DFT results

WC gives a neutral Zr vacancy (site 1 of 2) in Zr2Sn in Pnma (24-atom cell, Zr-rich) (remark: doubtful: it includes the strain energy of another functional's geometry) a defect formation enthalpy ΔHf of 2.5 eV.
DFT-HSE06 predicts that the (100) surface of Mg2C3 in Pnnm (13.2 Å film) has a calculated smallest direct gap of 2.083 eV.
DFT-HSE06 predicts that monoclinic Ag2Zn8Ga in C2/m has a D(E) averaged from about 0.4 eV below to about 0.4 eV above EF of 0.242 states/eV per atom.
PBEsol+DMFT predicts that the hexagonal Y2MnGa3 (10-10) surface in P63/mmc (thickness t = 4.8 Å) has a calculated E_gap of 0.0 eV.
DFT-HSE06 gives S on the Br site (site 2 of 2) in rhombohedral ScTl2InBr6 in R3 (on 1 of 18 sublattice sites) a unit-cell parameter a of 7.886 angstrom, a c lattice constant of 20.11 angstrom and a relative variation of the volume per atom of -4.093 %.
DFT-PBEsol gives Cu on the Ag site (site 2 of 4) in orthorhombic AgAl in Fmm2 (on 1 of 12 sublattice sites) (remark: doubtful: it relaxed to a cell whose proportions differ from the given one's by over 8%) a substitution energy E_sub of 0.0 eV.
DFT-PBEsol predicts that NaTi2TaO6 in R-3 has an elastic stiffness constant C33 of 217.2 GPa, an elastic stiffness constant C44 of 44.19 GPa, a Hill-averaged Poisson ratio of 0.296, an aggregate compressional wave velocity VP of 5.972 km/s, a polycrystalline shear wave velocity of 3.216 km/s and a Debye temperature from elastic wave velocities of 470.1 K.
DFT-r2SCAN gives the orthorhombic Sr2CaIr (010) surface in Pnma (thickness t = 4.8 Å) (remark: doubtful) an E_vac − EF of 2.6 eV.